At the SevenNet-0 (machine-learned potential) level, AlP [P42/mnm] (+1% biaxial strain parallel to (100)) shows an E_strained − E_unstrained of 1.248 meV per atom and a half-trace of the in-plane stress tensor (compression negative) of 0.996 GPa. According to PET-OMat-S+D3(BJ) (machine-learned potential), Cu2ZnSiSSe3 [Cm] (+0.8% biaxial strain parallel to (001)) has an E_strained − E_unstrained of 0.706 meV per atom and a half-trace of the in-plane stress tensor (compression negative) of 0.679 GPa. At the PBEsol+D3(BJ) level, Li2TeIBr5 [Cm] (uniaxially strained by +1% along [100]) shows an E_strained − E_unstrained of 0.286 meV per atom and a uniaxial stress (tension positive) of 0.381 GPa. At the PET-OMat-S (machine-learned potential) level, VSb2 [I4/mcm] (-2% biaxial strain in the (110) plane) shows an E_strained − E_unstrained of 10.02 meV per atom and a half-trace of the in-plane stress tensor (compression negative) of -4.260 GPa. At the MACE-MPA-0 (machine-learned potential) level, NbSiAs [P4/nmm] (-3% biaxial strain parallel to (110)) shows an E_strained − E_unstrained of 39.82 meV per atom and a half-trace of the in-plane stress tensor (compression negative) of -13.53 GPa. According to PET-MAD-S 1.6 (machine-learned potential), ZrRu2Si [Fm-3m] (uniaxially strained by -2% along [001]) has an E_strained − E_unstrained of 8.094 meV per atom and a uniaxial stress (tension positive) of -8.867 GPa. According to r2SCAN+D3(BJ), ε-InSe [P-6m2] (strained +2.25% in shear between [1-100] and [0001]) has an E_strained − E_unstrained of 0.432 meV per atom and a τ of 0.210 GPa. At the PET-OMat-S (machine-learned potential) level, InBiO2 [P63/mmc] (-2.4% biaxial strain in the (11-20) plane) shows an E_strained − E_unstrained of 12.94 meV per atom and a half-trace of the in-plane stress tensor (compression negative) of -5.196 GPa. According to r2SCAN+D3(BJ)-ATM, LiNbO3-type ZnTiO3 [R3c] (-3% uniaxial strain along [0001]) has an E_strained − E_unstrained of 6.268 meV per atom and a uniaxial stress (tension positive) of -6.559 GPa. At the r2SCAN level, coesite (SiO2) (+2.4% biaxial strain parallel to (100)) shows an E_strained − E_unstrained of 8.805 meV per atom and a half-trace of the in-plane stress tensor (compression negative) of 4.950 GPa. According to PET-OMat-S (machine-learned potential), ZnAl2O4 spinel [Fd-3m] (-0.75% uniaxial strain along [111]) has an E_strained − E_unstrained of 0.581 meV per atom and a uniaxial stress (tension positive) of -2.516 GPa. According to PET-OMat-S (machine-learned potential), Ni4N [Pm-3m] (-2.4% (001) biaxial strain, out-of-plane dimension fixed) has an E_strained − E_unstrained of 18.82 meV per atom and a half-trace of the in-plane stress tensor (compression negative) of -13.04 GPa. At the r2SCAN level, Ba2CaWO6 [C2/m] (uniaxial [001] strain of +2%, laterally clamped) shows an E_strained − E_unstrained of 3.838 meV per atom and a uniaxial stress (tension positive) of 4.026 GPa. According to vdW-DF2, LiCuSc2Se4 [I-42m] (strained +5.4% in shear between [100] and [001]) has an E_strained − E_unstrained of 3.713 meV per atom and a τ of 0.815 GPa. At the LDA level, LiBeAs [P4/nmm] (+3% biaxial strain in the (100) plane, other dimensions held) shows an E_strained − E_unstrained of 11.19 meV per atom and a half-trace of the in-plane stress tensor (compression negative) of 4.149 GPa. According to r2SCAN+D3(BJ), SiN2 [Pa-3] (uniaxially strained by +1.5% along [110]) has an E_strained − E_unstrained of 4.206 meV per atom and a uniaxial stress (tension positive) of 12.26 GPa.